Computed values

crystal	space group	theory	result
VZn2Al	P4/mmm	OFR2	E_form -0.18 eV atom⁻¹
TiNbO₄	I4̄m2, No. 119	HSE06 hybrid DFT	calculated bandgap 0.00 eV